cubic AsAuBi (001) (space group P2₁3, No. 198), 13.1 Å film by r2SCAN+rVV10 -> work function 4.43 eV
orthorhombic ordered MgS₀.₂₅Te₀.₇₅ (space group Pmm2, No. 25) by HSE06 -> lattice constant a 4.424 Å, lattice constant b 8.911 Å, lattice constant c 6.205 Å
trigonal PtSe₂Te₂Zr (space group P3̄m1, No. 164) by LDA -> density of states within about 0.4 eV of the Fermi level 0.331 states/eV per atom
tetragonal CuGa₂Rh₄Y (space group P4/mmm, No. 123) by r2SCAN -> lattice constant a 4.340 Å, lattice constant c 6.242 Å
orthorhombic BCo₃ (100) (space group Pnma, No. 62), 10.2 Å film by r2SCAN+rVV10 (remark: doubtful: it includes the strain energy of another functional's geometry) -> surface energy 3.23 J/m2
Ca2Au3Sn2 (space group C2/m), neutral Sn vacancy (11-fold site), 42-atom cell by r2SCAN+rVV10 -> density of states within about 0.4 eV of the Fermi level 0.339 states/eV per atom
tetragonal As₂CdLi₂Zn (space group P4̄m2, No. 115) by HSE06 -> volume 19.0 Å³/atom
V7Mo (space group R-3m), Ti substituting for Mo, 1 in 4 by HSE06 (remark: doubtful: it relaxed to a cell whose proportions differ from the given one's by over 8%) -> substitution energy 0.80 eV
monoclinic CoGe₂ (100) (space group C2/m, No. 12), 10.8 Å film by HISS -> calculated band gap 0.00 eV; vs lab value: bulk CoGe2 (phase not stated): band gap = 0 eV (metallic, no gap)
orthorhombic BIr (100) (space group Cmcm, No. 63), 8.1 Å film by PBEsol -> surface energy 2.64 J/m2
cubic B₁₂Pu (001) (space group Fm3̄m, No. 225), 7.4 Å film by r2SCAN (remark: doubtful: it includes the strain energy of another functional's geometry) -> surface energy 4.08 J/m2
tetragonal Ge₄Ni₃Pd₄Ti (001) (space group P4̄2m, No. 111), 12.8 Å film by HISS -> net magnetic moment 0.18 μB/atom